Computed values

crystal; system; functional; result
one HF molecule on free-standing monolayer 1H-MoS2 with one Mo vacancy; at the equilibrium physisorption geometry; r2SCAN+rVV10; "maximum displacement of the membrane atoms 0.18 Å; total magnetic moment 0.00 Bohr magnetons"
one Cl2 molecule on free-standing pristine hexagonal bilayer SiO2; in its physisorption well; r2SCAN+rVV10; "maximum displacement of the membrane atoms 0.11 Å; total magnetic moment 0.00 Bohr magnetons"
one Ne atom on free-standing monolayer 1H-MoS2 with O in place of one S of the upper face; in its physisorption well on the upper side; r2SCAN+rVV10; "maximum displacement of the membrane atoms 0.01 Å; total magnetic moment 0.00 Bohr magnetons"
one Kr atom on free-standing monolayer h-BN with a six-atom hole (one ring) whose 6 rim atoms each carry one H; at the saddle point for passage through the sheet; r2SCAN+rVV10; "maximum displacement of the membrane atoms 1.59 Å; energy cost of deforming the sheet 1.23 eV; total magnetic moment 0.00 Bohr magnetons"
single H2O molecule on freestanding ML h-BN with one O-substituted nanopore (central N + 3 nearest neighbors removed, 6 edge atoms replaced); at the equilibrium physisorption geometry; r2SCAN+rVV10; "maximum displacement of the membrane atoms 0.16 Å; total magnetic moment 0.00 Bohr magnetons"
one He atom on free-standing monolayer h-BN with a ten-atom hole (two fused rings) whose 8 rim atoms each carry one H; the relaxed defect's two sides differ, and one is called the upper, in its physisorption well on the upper side; r2SCAN+rVV10; "maximum displacement of the membrane atoms 0.20 Å; total magnetic moment 0.00 Bohr magnetons"